First-principles data

Ru3Mo (Imm2, no. 44), +1.5% [001] uniaxial strain; PBEsol; longest center-to-vertex distance in the Ru coordination polyhedron 2.758 angstrom; average lateral strain -0.382 %
Ru2SrBaO6 (Amm2, no. 38), +0.5% [001] uniaxial strain; PBEsol; longest center-to-vertex distance in the Ru coordination polyhedron 2.045 angstrom; average lateral strain -0.119 %
NiCoRu (C2/m, no. 12), +1.5% [010] uniaxial strain; r2SCAN; longest center-to-vertex distance in the Ru coordination polyhedron 2.697 angstrom
Ru3Mo3P2 (Pm, no. 6), at 2 GPa; PBEsol; longest center-to-vertex distance in the Ru coordination polyhedron 2.954 angstrom; relative volume variation -0.801 %
marcasite-type RuP2, biaxial ε∥ = -3%, (100) plane; PBEsol; longest center-to-vertex distance in the Ru coordination polyhedron 2.348 angstrom; out-of-plane strain ε⊥ for the (100) orientation 2.061 %
Ru2MoW3 (Amm2, no. 38); PBEsol; longest center-to-vertex distance in the Ru coordination polyhedron 2.839 angstrom
Ru2GeSi (P21), -0.8% uniaxial strain along [010]; PBE; longest center-to-vertex distance in the Ru coordination polyhedron 2.981 angstrom; average lateral strain 0.298 %
RuOS (Pmn2_1, no. 31), biaxial ε∥ = +0.8%, (001) plane; PBEsol; longest center-to-vertex distance in the Ru coordination polyhedron 2.274 angstrom; out-of-plane strain ε⊥ for the (001) orientation -0.710 %
TaRuIrCo (Pmmm), -0.8% uniaxial strain along [100]; r2SCAN; longest center-to-vertex distance in the Ru coordination polyhedron 2.716 angstrom; average lateral strain 0.308 %
RuTiW2O8 (P2/m, no. 10), biaxial ε∥ = +1%, (001) plane; PBE; longest center-to-vertex distance in the Ru coordination polyhedron 2.062 angstrom; out-of-plane strain ε⊥ for the (001) orientation -1.217 %
CoRu7 (Amm2, no. 38), -1% [001] uniaxial strain; PBEsol; longest center-to-vertex distance in the Ru coordination polyhedron 2.687 angstrom; average lateral strain 0.256 %
Ru3PbO8 (Cmmm, no. 65), biaxial ε∥ = -1.5%, (001) plane; PBE; longest center-to-vertex distance in the Ru coordination polyhedron 2.026 angstrom; out-of-plane strain ε⊥ for the (001) orientation 1.279 %
AgRu (Cmmm, no. 65), at 6 GPa; PBEsol; longest center-to-vertex distance in the Ru coordination polyhedron 2.740 angstrom; relative volume variation -2.849 %
RuB2 (Pmmn), -1% uniaxial strain along [001]; r2SCAN; longest center-to-vertex distance in the Ru coordination polyhedron 2.252 angstrom; average lateral strain 0.212 %
Ru2CuAl6 (C2/m), at 10 GPa; PBE; longest center-to-vertex distance in the Ru coordination polyhedron 3.161 angstrom; relative volume variation -6.038 %
Ru5GeSi2 (P2/m, no. 10), biaxial ε∥ = -1%, (100) plane; PBE; longest center-to-vertex distance in the Ru coordination polyhedron 2.991 angstrom; out-of-plane strain ε⊥ for the (100) orientation 1.327 %